First-principles data

## K2FeNpO6 (Fm-3m)
r2SCAN+U results
5f-projected electron count per Np site in the occupied bands: 3.5
band center ε_5f − E_VBM of occupied Np states: -2.42 eV
2p-projected electron count per O site in the occupied bands: 4.7
band center ε_2p − E_VBM of occupied O states: -2.30 eV

## Ag₃Pd₁₂Ti (P4/mmm, No. 123)
DFT (r2SCAN) results
3d-projected electron count per Ti site in the occupied bands: 2.6
centre of gravity of the occupied Ti 3d states with respect to the Fermi energy: -2.61 eV
4d-projected electron count per Pd site in the occupied bands: 9.3
centre of gravity of the occupied Pd 4d states with respect to the Fermi energy: -2.48 eV
4d-projected electron count per Ag site in the occupied bands: 9.8
centre of gravity of the occupied Ag 4d states with respect to the Fermi energy: -4.27 eV

## IrCuCa₂O₆ (P-1, No. 2)
r2SCAN+U results
3d-projected electron count per Cu site in the occupied bands: 9.2
band center ε_3d − E_VBM of occupied Cu states: -3.94 eV
5d-projected electron count per Ir site in the occupied bands: 6.1
band center ε_5d − E_VBM of occupied Ir states: -5.27 eV
2p-projected electron count per O site in the occupied bands: 5.1
band center ε_2p − E_VBM of occupied O states: -3.14 eV

## ZnPdIr₈B₆ (Pmmm, No. 47)
DFT (r2SCAN) results
2p-projected electron count per B site in the occupied bands: 2.5
centre of gravity of the occupied B 2p states with respect to the Fermi energy: -5.41 eV

## Sn₃FeTi₅ (Pbcm, No. 57)
DFT (r2SCAN) results
3d-projected electron count per Ti site in the occupied bands: 3.0
centre of gravity of the occupied Ti 3d states with respect to the Fermi energy: -1.47 eV
3d-projected electron count per Fe site in the occupied bands: 6.7
centre of gravity of the occupied Fe 3d states with respect to the Fermi energy: -2.43 eV
5s-projected electron count per Sn site in the occupied bands: 1.4
centre of gravity of the occupied Sn 5s states with respect to the Fermi energy: -7.99 eV

## Rb2KSbF6 (R3)
DFT (r2SCAN) results
4p-projected electron count per Rb site in the occupied bands: 6.0
band center ε_4p − E_VBM of occupied Rb states: -9.23 eV
3p-projected electron count per K site in the occupied bands: 6.0
band center ε_3p − E_VBM of occupied K states: -11.86 eV
5s-projected electron count per Sb site in the occupied bands: 1.7
band center ε_5s − E_VBM of occupied Sb states: -5.49 eV

## SnUTl₂Se₄ (P2/m, No. 10)
r2SCAN+rVV10 results
6s-projected electron count per Tl site in the occupied bands: 1.9
band center ε_6s − E_VBM of occupied Tl states: -5.06 eV
6p-projected electron count per Tl site in the occupied bands: 0.9
6d-projected electron count per U site in the occupied bands: 2.4
5f-projected electron count per U site in the occupied bands: 2.9
band center ε_5f − E_VBM of occupied U states: -0.90 eV

## Ru₃MnZr₄ (P4/mmm, No. 123)
DFT (r2SCAN) results
4d-projected electron count per Zr site in the occupied bands: 3.0
centre of gravity of the occupied Zr 4d states with respect to the Fermi energy: -2.58 eV
3d-projected electron count per Mn site in the occupied bands: 5.7
centre of gravity of the occupied Mn 3d states with respect to the Fermi energy: -2.43 eV
4d-projected electron count per Ru site in the occupied bands: 7.4
centre of gravity of the occupied Ru 4d states with respect to the Fermi energy: -2.69 eV